Simulation summary

At the rev-vdW-DF2 level, the bond-breaking step HCOOH* → HCO* + OH* on Rh(111) with a pre-adsorbed (Cp) layer of 1.3 nm⁻² (supercell area of 1.57 nm²) shows a C-O distance in the transition state (breaking bond) of 2.01 Å, a magnitude of the transition state's imaginary frequency (rigid slab) of 245 cm-1, a net Bader charge on the adsorbate in the transition state of -0.63 e and a zero-point correction to the forward barrier of -0.05 eV.